DFT results

Calculations on Ta3HfC4 (space group P4/mmm) with DFT-PBEsol yield a density of 14.24 g cm⁻³, an average nearest-neighbour interatomic distance of 2.225 Å, a cell parameter a of 3.165 Å, a cell parameter along the c axis of 8.956 Å and a mean distance d_avg of the 6 nearest atoms from the Hf site of 2.248 Å.